Calculated properties

Task: estimate the r²SCAN result for LaIrSi3 (I4mm) (-2% biaxial strain in the (001) plane).
Answer: length of lattice vector a 4.201 Å, c 10.01 Å, density ρ 7.804 g/cm3, mean distance to the closest neighbouring atom 2.521 Å, shortest Ir–neighbor distance in the first coordination shell 2.374 Å and longest Ir–X distance (X = first-shell neighbor) 2.394 Å
In the lab, unstrained LaIrSi3 (BaNiSn3 type, I4mm) shows a = 4.278, c = 9.831 Å (powder x-ray diffraction).

Q: What does PBEsol give for cubic Mn3Ga intermetallic (Pm-3n) (uniaxial [111] strain of +1%, laterally clamped)?
A: The mean distance to the closest neighbouring atom is 2.313 Å, the shortest Ga–neighbor distance in the first coordination shell is 2.510 Å and the longest Ga–X distance (X = first-shell neighbor) is 2.515 Å.